| Crystal | Symmetry | System | Theory | Theoretical bandgap energy [eV] |
|---|---|---|---|---|
| PbSnTe2(110) | P4/mmm, #123 | film thickness 6.4 Å | DFT-PBEsol | 0.71 |